{"formula": "rhombohedral Ni3AgSb8", "sg": "R-3", "xc": "r2SCAN meta-GGA", "plasma frequency [eV]": 3.14, "rms electron group velocity at EF [×10⁵ m/s]": 4.96, "resistivity–mean free path product (ρλ) [×10⁻¹⁶ Ω m²]": 25.8, "lowest free-carrier plasma energy [eV]": 3.12, "max. plasma freq. [eV]": 3.19, "resistivity × MFP along the best axis [×10⁻¹⁶ Ω m²]": 24.9}
{"formula": "hexagonal LaRh3Si2", "sg": "P6/mmm", "xc": "r2SCAN meta-GGA", "plasma frequency [eV]": 4.75, "rms electron group velocity at EF [×10⁵ m/s]": 7.92, "resistivity–mean free path product (ρλ) [×10⁻¹⁶ Ω m²]": 18.1, "lowest free-carrier plasma energy [eV]": 2.80, "max. plasma freq. [eV]": 7.20, "resistivity × MFP along the best axis [×10⁻¹⁶ Ω m²]": 8.49}
{"formula": "LaCu4Al2", "sg": "I4/mmm", "xc": "r2SCAN meta-GGA", "plasma frequency [eV]": 4.66, "rms electron group velocity at EF [×10⁵ m/s]": 5.69, "resistivity–mean free path product (ρλ) [×10⁻¹⁶ Ω m²]": 13.8, "lowest free-carrier plasma energy [eV]": 4.47, "max. plasma freq. [eV]": 5.02, "resistivity × MFP along the best axis [×10⁻¹⁶ Ω m²]": 11.7}
{"formula": "monoclinic Ca2In3Sn4", "sg": "C2/m", "xc": "r2SCAN meta-GGA", "plasma frequency [eV]": 5.40, "rms electron group velocity at EF [×10⁵ m/s]": 8.95, "resistivity–mean free path product (ρλ) [×10⁻¹⁶ Ω m²]": 16.0, "lowest free-carrier plasma energy [eV]": 4.72, "max. plasma freq. [eV]": 5.79, "resistivity × MFP along the best axis [×10⁻¹⁶ Ω m²]": 14.0}
{"formula": "YRhGa3Ge", "sg": "I4mm", "xc": "r2SCAN meta-GGA", "plasma frequency [eV]": 4.02, "rms electron group velocity at EF [×10⁵ m/s]": 6.79, "resistivity–mean free path product (ρλ) [×10⁻¹⁶ Ω m²]": 21.3, "lowest free-carrier plasma energy [eV]": 2.53, "max. plasma freq. [eV]": 4.58, "resistivity × MFP along the best axis [×10⁻¹⁶ Ω m²]": 16.6}
{"formula": "tetragonal Sc8GaS4", "sg": "I4/m", "xc": "r2SCAN meta-GGA", "plasma frequency [eV]": 2.00, "rms electron group velocity at EF [×10⁵ m/s]": 2.63, "resistivity–mean free path product (ρλ) [×10⁻¹⁶ Ω m²]": 35.1, "lowest free-carrier plasma energy [eV]": 1.78, "max. plasma freq. [eV]": 2.39, "resistivity × MFP along the best axis [×10⁻¹⁶ Ω m²]": 28.4}
{"formula": "rhombohedral LaMgIn4O8", "sg": "R3m", "xc": "r2SCAN meta-GGA", "plasma frequency [eV]": 2.47, "rms electron group velocity at EF [×10⁵ m/s]": 5.53, "resistivity–mean free path product (ρλ) [×10⁻¹⁶ Ω m²]": 46.2}
{"formula": "Y4Rh3Zn", "sg": "Pmmm", "xc": "r2SCAN meta-GGA", "plasma frequency [eV]": 4.34, "rms electron group velocity at EF [×10⁵ m/s]": 5.58, "resistivity–mean free path product (ρλ) [×10⁻¹⁶ Ω m²]": 15.3, "lowest free-carrier plasma energy [eV]": 4.00, "max. plasma freq. [eV]": 4.92, "resistivity × MFP along the best axis [×10⁻¹⁶ Ω m²]": 12.6}
{"formula": "orthorhombic TiIrGa2", "sg": "Cmcm", "xc": "r2SCAN meta-GGA", "plasma frequency [eV]": 3.94, "rms electron group velocity at EF [×10⁵ m/s]": 4.74, "resistivity–mean free path product (ρλ) [×10⁻¹⁶ Ω m²]": 16.2, "lowest free-carrier plasma energy [eV]": 2.88, "max. plasma freq. [eV]": 4.81, "resistivity × MFP along the best axis [×10⁻¹⁶ Ω m²]": 10.8}
{"formula": "orthorhombic Ru5IrGa6", "sg": "Immm", "xc": "r2SCAN meta-GGA", "plasma frequency [eV]": 6.26, "rms electron group velocity at EF [×10⁵ m/s]": 4.83, "resistivity–mean free path product (ρλ) [×10⁻¹⁶ Ω m²]": 7.42, "lowest free-carrier plasma energy [eV]": 5.93, "max. plasma freq. [eV]": 6.53, "resistivity × MFP along the best axis [×10⁻¹⁶ Ω m²]": 7.17}
{"formula": "Y6Bi5Se", "sg": "C2/m", "xc": "r²SCAN+rVV10", "plasma frequency [eV]": 2.90, "rms electron group velocity at EF [×10⁵ m/s]": 6.86, "resistivity–mean free path product (ρλ) [×10⁻¹⁶ Ω m²]": 40.6, "lowest free-carrier plasma energy [eV]": 2.83, "max. plasma freq. [eV]": 3.00, "resistivity × MFP along the best axis [×10⁻¹⁶ Ω m²]": 38.0}
{"formula": "hexagonal GeTaS2", "sg": "P6_3/mmc", "xc": "r2SCAN meta-GGA", "plasma frequency [eV]": 4.11, "rms electron group velocity at EF [×10⁵ m/s]": 6.40, "resistivity–mean free path product (ρλ) [×10⁻¹⁶ Ω m²]": 21.5, "lowest free-carrier plasma energy [eV]": 2.43, "max. plasma freq. [eV]": 4.73, "resistivity × MFP along the best axis [×10⁻¹⁶ Ω m²]": 16.8}